With r2SCAN, we obtain for the Mössbauer hyperfine parameters of 193Ir in BaIrZn<sub>2</sub>Al (P4/mmm) an Ir quadrupole splitting of 0.84 mm/s, an Ir-site V<sub>zz</sub> of 5.45 ×10²¹ V/m² and an Ir quadrupolar asymmetry parameter η<sub>Q</sub> of 0.00.

Calculations on Nb<sub>2</sub>Au (P4/nmm) with r2SCAN yield an Au-site V<sub>zz</sub> of -10.8 ×10²¹ V/m², an Au quadrupolar asymmetry parameter η<sub>Q</sub> of 0.00, a magnitude of the Au quadrupole coupling constant of 142 MHz and a highest nuclear quadrupole resonance frequency of gold of 71.1 MHz.

Calculations on the tetragonal NbAs(001)/tetragonal TiGa<sub>3</sub>(001) interface with r2SCAN+rVV10 (remark: the work of separation and contact potential missed their lab checks) yield a work of separation per unit area of 2.11 J m-2 and a work function difference (NbAs minus TiGa<sub>3</sub>) of 0.04 eV.

Calculations on a Cr-for-vanadium substitution (Cr<sub>V</sub>) in tetragonal LaVO<sub>4</sub> (under the most favorable growth conditions for the defect) with r2SCAN with HSE06 band edges yield an E<sub>form</sub> (E<sub>F</sub> at midgap) of -0.60 eV.

Calculations on a W-for-Bi substitution (W<sub>Bi</sub>) in Ca<sub>2</sub>BiGaO<sub>6</sub> (P2<sub>1</sub>/c) (in equilibrium with the host's decomposition products) with r2SCAN with HSE06 band edges (remark: further charges may be stable) yield a defect formation energy ΔH<sub>D</sub>,q (q = +1, E<sub>F</sub> = E<sub>V</sub>) of -1.82 eV and a defect formation energy ΔH<sub>D</sub>,q (q = 0, E<sub>F</sub> = E<sub>V</sub>) of 0.90 eV.

With r2SCAN+rVV10, we obtain for Ba<sub>2</sub>Zn<sub>2</sub>I (R-3m) a net magnetic moment μ of 0.0 μ_B/atom.

Calculations on Ca<sub>2</sub>Au<sub>2</sub>Pb (P4/mbm) with r2SCAN yield a visible light transmittance of a 10 nm film of 39 %.

With r2SCAN+rVV10, we obtain for the tetragonal TaP(001)/monoclinic HfO<sub>2</sub>(11-1) interface (remark: this method failed a lab check: work of separation) a work of separation per unit area of 0.74 J m-2.